DFT results

N2WZn in P63mc, temperature: 300 | r²SCAN (remark: without scattering by electrons) | LTC in the direction of easiest heat flow at 300 K from the phonon Boltzmann equation at the r2SCAN level 32.13 W/(m K) | average lattice thermal conductivity κL at 300 K without isotope scattering (Boltzmann transport equation, r2SCAN) 26.50 W/(m K) | κ_lat along the a axis at 300 K from the phonon Boltzmann equation in r2SCAN 32.13 W/(m K) | BTE-calculated b-direction phonon thermal conductivity κph at 300 K in r2SCAN 32.13 W/(m K) | lattice thermal conductivity along the c axis at 300 K (BTE, r2SCAN) 12.10 W/(m K)